Calculated properties

transition-state theory on r2SCAN-D4//PBE0-D3(BJ) gives the gas-phase reaction TaF4(NMe2) → TaHF4 + MeN=CH2 (remark: not checked against measurements; the saddle lies below the separated products) a log10 of the HPL rate constant k∞ in s⁻¹ at 400 °C of -1.0.